[r2SCAN+rVV10] Cl_Si substitution at the coincidence-site-lattice interface between tetragonal MoSi₂(110) and a graphene bilayer, 0.71 nm² per solute atom, 4:13 coincidence of surface unit cells, 13.9° in-plane rotation, strain in graphene of 2.1% and 1.8% (remark: the same calculation in r2SCAN missed its lab check; an idealized interface, with no sites tried inside the graphene): Rice-Wang change in work of separation per solute atom, solute on the MoSi₂ fracture surface (negative if embrittling) = -1.09 eV, W_sep(segregated) − W_sep(clean) per unit area, solute on the MoSi₂ fracture surface = -0.25 J/m²
[r2SCAN+rVV10] Mo(110)/double-layer graphene coincidence interface containing H, 1.12 nm² per solute atom, 16:22 coincidence of surface unit cells, 6.2° in-plane rotation, strain in graphene of -0.1% and -2.6% (remark: the same calculation in r2SCAN missed its lab check; an idealized interface, with no sites tried inside the graphene): segregation-induced change in the ideal work of separation per solute atom left on the graphene side (Rice-Wang, negative = embrittling) = 1.72 eV, ΔW_sep/A with the solute on the graphene cleavage surface = 0.25 J/m²
[PBEsol] Al in place of W at the WSi₂(110) (tetragonal) / TaN(0001) (WC-type, Ta-terminated) coincidence interface, areal solute density 1/0.71 nm⁻², commensurate 4:9 surface cells, θ = 0.2°, ε(TaN) = 3.1%, 2.3% (remark: the same calculation in r2SCAN missed its lab check; an idealized interface, with no sites tried inside the TaN; the conductor would break within itself first): Rice-Wang change in work of separation per solute atom, solute on the WSi₂ fracture surface (negative if embrittling) = -1.23 eV
[RPBE] Mo substituting for Co at the coincidence interface of Si-terminated CoSi2(111) with Ru(0001), one solute atom per 0.86 nm², matched at 7:13 surface cells, rotated by 5.2°, Ru strained by 2% and 2% (remark: the same calculation in r2SCAN missed its lab check; an idealized interface, with no sites tried inside the Ru; the conductor would break within itself first): Rice-Wang change in work of separation per solute atom, solute on the Ru fracture surface (negative if embrittling) = 2.00 eV
[r2SCAN] Ru at the coincidence interface of Rh(111) with N-terminated WC-type TaN(0001), one solute atom per 1.00 nm², matched at 16:13 surface cells, rotated by 13.9°, TaN strained by 1.5% and 1.5% (remark: this method missed its lab check; an idealized interface, with no sites tried inside the TaN; the host has moments that may be an artifact; the fracture surfaces are metastable): Rice-Wang change in work of separation per solute atom, solute on the Rh fracture surface (negative if embrittling) = 0.00 eV, ΔW_sep (solute on the Rh fracture surface) = 0.00 J/m²
[RPBE] Ag solute at the (101̄3)[12̄10] symmetrical tilt grain boundary in hcp Ru, one impurity atom per 0.67 nm² (remark: only its sign in r2SCAN was checked against measurements): ΔW_sep per solute atom (Rice-Wang), as-cleaved solute site, negative for embrittlement = -1.59 eV
[RPBE] interstitial B at the coincidence interface of NiAl(110) with N-terminated wurtzite AlN(000-1), one solute atom per 0.93 nm², matched at 8:11 surface cells, rotated by 12.4°, AlN strained by 3.7% and -2.7% (remark: the same calculation in r2SCAN missed its lab check; an idealized interface, with no sites tried inside the AlN; the fracture surfaces are metastable; the conductor would break within itself first): Rice-Wang change in work of separation per solute atom, solute on the NiAl fracture surface (negative if embrittling) = -0.12 eV